Computed values

Compound & Space group & System & Theory & Remark & Result \\
\hline
K2PdH6 & Fm-3m & - & PBEsol+DMFT & - & largest paramagnetic-state d-shell local moment at long times 0.010 Bohr magnetons; max. d-shell μ_inst 0.835 Bohr magnetons \\
Bi5SbSe3Te6 & - & neutral Te vacancy (site 5 of 6) in a sheet, 30-atom cell, from the pure elements & LDA & doubtful: it includes the strain energy of another functional's geometry & E_f 1.74 eV \\